DFT results

1. low-density amorphous structure of InGaZnO<sub>4</sub> at 5.53 grams per cubic centimetre, Ga atom (bonded to 5 O; to 6 O without the defect; 3.87 Å from the defect) at an O vacancy with one H 2.7 Å away (charge -1; as H on metal; the missing O was bonded to 1 Ga and 2 Zn; the metals nearest to the vacant site are Ga at 1.4 Å, Zn at 1.8 Å, Ga at 2.9 Å, Zn at 3.4 Å and Ga at 3.7 Å): r2SCAN meta-GGA (remark: such values missed their lab check; a learned potential made the glass; metals trap two of the electrons, and in HSE06 such forms are almost never as stable as charge +1) NQCC C_Q for Ga-71 -27.7 MHz, quadrupolar asymmetry 0.83
2. additional Ar atom in a-TaN, mean over cells, most stable site half filled in equilibrium with ideal Ar gas: PBEsol on rescaled r²SCAN geometries (remark: not checked against measurements; a most stable site has a host atom moved to another place, and a lower one may have been missed; a learned potential made the glass) log10 of the gas pressure in bar at 25 °C 63.5, log10 of the gas pressure in bar at 100 °C 52.1, log10 of the gas pressure in bar at 400 °C 31.8
3. amorphous In-Ga mixed oxide with a molar In-to-Ga ratio of 3:1, O atom (bonded to 3 In at 2.12 to 2.19 Å), pristine structure from quench run 5: HSE06 on r²SCAN geometries (remark: such values missed their lab check; a learned potential made the glass) nuclear quadrupole coupling constant C_Q of ¹⁷O 3.19 MHz
4. amorphous In-Ga-Zn oxide (In:Ga:Zn = 4:1:1), O atom (bonded to 2 In, 1 Ga and 1 Zn; to 1 In, 1 Ga and 1 Zn without the defect; 3.96 Å from the defect) at interstitial H (charge +1; as a hydroxyl; nearest metals Ga at 2.3 Å, Ga at 2.6 Å, In at 2.7 Å, Zn at 3.2 Å and In at 3.2 Å): LAK on r²SCAN geometries (remark: such values missed their lab check; a learned potential made the glass) nuclear quadrupole coupling constant C_Q of ¹⁷O 3.55 MHz
5. amorphous In-Ga-Zn oxide (In:Ga:Zn = 1:4:1), Ga atom (bonded to 5 O at 1.87 to 2.09 Å), defect-free, quenched sample 5: r2SCAN meta-GGA (remark: such values missed their lab check; a learned potential made the glass) NQCC C_Q for Ga-71 -25.0 MHz, quadrupolar asymmetry 0.30
6. F-covered Si(100)-p(2×1) with all dimers doubly occupied (one F per dimer Si), Zr atom (bonded to 3 N and 5 C, and to F of the surface) of intact adsorbed ZrCp(NMe2)3, areal coverage of 0.85 per square nanometer: PBEsol ΔSCF on r²SCAN+rVV10 geometries (remark: not checked against measurements; at best metastable, as a reacted form is lower; less sure for a transition metal in a compound) Zr 3d5/2 chemical shift relative to Zr bonded to 3 N and 5 C in gaseous cyclopentadienyltris(dimethylamido)zirconium 1.27 eV
7. zinc-blende ZnSe, Al substitutional on Zn, N<sub>defect</sub> = 1e20 cm^-3, charge state +1, free-carrier scattering omitted: r²SCAN + T-matrix and Boltzmann transport (remark: this method missed its lab check on dopants that give free carriers; the defect's scattering is probably a little low) κ<sub>L</sub> at 200 K 24.3 W/m·K, κ<sub>L</sub> at 400 K 11.7 W/m·K, κ<sub>L</sub> at 600 K 7.40 W/m·K
8. α-gallium(III) nitride, As substitutional on N neighboring a Fe substitutional on Ga, charge +1, spin 2, about C3v symmetry, nucleus: Fe with 3 N at 1.91 Å and 1 As at 2.30 Å, part of the defect and with the most spin: r²SCAN on HSE06 geometries (remark: may be spin-contaminated) local spin population from Voronoi analysis 3.433 electrons